Calculated properties

r2SCAN run on Ca2LaZn2In2 (R-3m) finished: formation energy = -0.45 eV per atom
r²SCAN shifted to the HSE06 gap run on sodium plutonium oxide (Na2PuO3) (#15) finished: refractive index at long wavelengths = 1.93, electronic permittivity = 3.72, refractive index at 589 nm = 2.02, birefringence at long wavelengths = 0.268, birefringence at 589 nm = 0.372, Abbe number = 10